{"formula": "InGaAl₂N₄", "sg": "P-42m, no. 111", "xc": "r²SCAN", "volume [A^3/atom]": 11.9}
{"formula": "YFCl₂", "sg": "C2/c, no. 15", "xc": "PBEsol", "volume [A^3/atom]": 20.0}